Calculated properties

compound, symmetry, method, remark, energy of formation [eV/atom], experiment
MgLaPdSi2, I-4m2, DFT-LDA, doubtful: it includes the strain energy of another functional's geometry, -0.79, -
orthorhombic Au₂Zn₂Al, Cmc2₁, PET-OMat-S (machine-learned potential), -, -0.27, -
monoclinic Sc₅Ti₃As₈, Cm, r2SCAN meta-GGA, -, -1.34, -
tetragonal Zr₃Si₂, P4/mbm, PET-OMAD-S (machine-learned potential), -, -0.96, formation enthalpy = -92 kcal/mol (tetragonal)